First-principles data

According to r2SCAN, a (10-10) slab of GdInZn (P6_3/mmc) (terminated by a half layer of Gd, with ZnIn beneath) has a perpendicular relaxation of the outermost gadolinium atoms away from the slab's central plane of -0.29 Å. According to r2SCAN, a (10-14) slab of C2TaZr (R-3m) (C2TaZr-terminated, with C2TaZr beneath) has a perpendicular relaxation of the outermost carbon atoms away from the slab's central plane of 0.01 Å, a perpendicular relaxation of the outermost tantalum atoms away from the slab's central plane of -0.17 Å and a perpendicular relaxation of the outermost zirconium atoms away from the slab's central plane of -0.05 Å. According to r2SCAN, a (100) slab of NiPt (C2/m) (Pt-terminated, with Ni beneath) has a perpendicular relaxation of the outermost platinum atoms away from the slab's central plane of -0.01 Å. At the r2SCAN level, a (101) slab of CoGeSc (Pnma) (ScGe-terminated, with Sc beneath) shows a perpendicular relaxation of the outermost scandium atoms away from the slab's central plane of -0.10 Å and a perpendicular relaxation of the outermost germanium atoms away from the slab's central plane of -0.03 Å. At the r2SCAN level, a (010) slab of Ag2N4O8Pd (P2_1/c) (Ag-terminated, with O (out of NO2), O, NO (out of NO2), N, O and Pd beneath) shows a perpendicular relaxation of the outermost silver atoms away from the slab's central plane of -0.34 Å. According to r2SCAN, a (11-3) slab of AgAsO6Sb (C2/c) (O-terminated, with a half layer of Ag, AsO2 and O beneath) has a perpendicular relaxation of the outermost oxygen atoms away from the slab's central plane of -0.01 Å. According to r2SCAN, a (11-1) slab of AgF5Pt (C2/c) (Ag-terminated, with F beneath) has a perpendicular relaxation of the outermost silver atoms away from the slab's central plane of -0.22 Å. According to r2SCAN, the (010) surface of Ni7PtSi8 (P-1) (ending in Ni over Si, Ni and Si) has a perpendicular relaxation of the outermost nickel atoms away from the slab's central plane of -0.14 Å. According to r2SCAN, a (10-14) slab of ordered CaSe0.5S0.5 (R-3m) (Ca2SeS-terminated, with Ca2SeS beneath) has a perpendicular relaxation of the outermost calcium atoms away from the slab's central plane of -0.08 Å, a perpendicular relaxation of the outermost selenium atoms away from the slab's central plane of 0.10 Å and a perpendicular relaxation of the outermost sulfur atoms away from the slab's central plane of -0.03 Å. According to r2SCAN+rVV10, a (010) slab of ordered SrTe0.75S0.25 (P2/c) (terminated by 2 Te, with 2 Sr beneath) has a perpendicular relaxation of the outermost tellurium atoms away from the slab's central plane of 0.06 Å. At the r2SCAN level, a (01-12) slab of CrO2Pd delafossite (O-terminated, with PdCr beneath) shows a perpendicular relaxation of the outermost oxygen atoms away from the slab's central plane of -0.04 Å. At the r2SCAN level, the (110) surface of La3Ga (Pm-3m) (ending in half a plane of La over LaGa) shows a perpendicular relaxation of the outermost lanthanum atoms away from the slab's central plane of -0.34 Å.